Calculated properties

We ran rSCAN on AlGa2NiRu2Ti3 (Amm2) (remark: doubtful: it includes the strain energy of another functional's geometry) and found that its formation energy from the elements is -0.62 eV atom⁻¹.
When Nb2Se3 (P3m1) is calculated with rVV10, the formation energy from the elements is -0.73 eV atom⁻¹.
We ran PET-MAD-S 1.6 (machine-learned potential) on KRb3Na2Ir2Br12 (Cm) and found that its formation energy from the elements is -1.45 eV atom⁻¹.
We ran DFT-HSE06 on YPdAs (Pnma) (remark: doubtful: it includes the strain energy of another functional's geometry) and found that its formation energy from the elements is -1.46 eV atom⁻¹.
When a sheet of SnHfSSe3 (Pm) (1L nanosheet) is calculated with MS-B86bl (remark: doubtful: it includes the strain energy of another functional's geometry), the formation energy from the elements is -0.82 eV atom⁻¹.
We ran DFT-HSE06 on AlFe2B2 (P4/mbm) (remark: doubtful: it includes the strain energy of another functional's geometry) and found that its formation energy from the elements is -0.13 eV atom⁻¹.
We ran DFT-PBEsol on HgCu2GeS3Se (Cm) and found that its formation energy from the elements is -0.31 eV atom⁻¹.
We ran SevenNet-l3i5 (machine-learned potential) on CuAg8 (P-31m) and found that its formation energy from the elements is 0.04 eV atom⁻¹.
When Ga2Ir (P-62m) is calculated with r2SCAN+SOC (remark: doubtful: it includes the strain energy of another functional's geometry), the formation energy from the elements is -0.37 eV atom⁻¹.
When ZnCd2S2Te (P3m1) is calculated with PET-OMAD-S+D3(BJ) (machine-learned potential), the formation energy from the elements is -0.49 eV atom⁻¹.
We ran DFT-HSE06 on Zr2IrP (P21/m) (remark: doubtful: it includes the strain energy of another functional's geometry) and found that its formation energy from the elements is -1.26 eV atom⁻¹.
We ran DFT-r2SCAN on MnRuCoSi (F-43m) (remark: doubtful: it includes the strain energy of another functional's geometry) and found that its formation energy from the elements is -0.48 eV atom⁻¹.